bare C54-TiSi2(001), surface Ti atom (bonded to H and 8 Si, and to Si of the adsorbate; 0.1 Å above the adsorbate-free surface's top heavy atom) beside intact adsorbed SiH3(NiPr2), coverage 0.64 per nm²
functional: RPBE ΔSCF on r2SCAN+rVV10 geometries
remark: its lab check passed, but had no case like this; the thin slab distorts; the surface is metastable, as it has a lower form; its calibration, in a metal, may not carry over; a bond of the surface opens
binding energy of the Ti 2p3/2 photoemission line (zero at the Fermi level, calibrated using one measured line): 453.85 eV